Calculated properties

When CsCl-type LiPd in Pm-3m is calculated with r²SCAN, the mean interband ε2 from 800 to 2500 nm is 3.3.

When MgPu₂O₈ in C2/m is calculated with r²SCAN, the nearest neighbours (Pu–O) is 1.84 Å and the nearest neighbours (Mg–O) is 2.01 Å.

When Sc₅MgAu₄ in P4/mmm is calculated with r²SCAN, the states at the Fermi level per eV per atom of its element (Sc 3d) is 0.92 and the states at the Fermi level per eV per atom of its element (Au 5d) is 0.10.

When LaYAl6 in R3m is calculated with r²SCAN, the states at the Fermi level is 0.33 per eV per atom.

We ran r²SCAN on Cs₃B₃O₄(OH)₄·2H₂O in Cmc2₁ and found that its hole mass (along c) is 3.0 m_e, its hole mass (along a) is 14 m_e and its hole mass (along b) is 20 m_e.

When KGaSi₃O₈ feldspar in P-1 is calculated with r²SCAN, the distance to the next valence band is 0.00 eV.

We ran r²SCAN on AgScSnS₄ in Imma and found that its distance to the next valence band is 0.00 eV.

We ran r2SCAN+rVV10 shifted to the HSE06 gap on CsSbBr₆ in C2/m and found that its refractive index at 589 nm (nearly perpendicular to the ab plane) is 2.27, its refractive index at 589 nm (along b) is 2.34 and its refractive index at 589 nm (at 8° from a) is 2.43.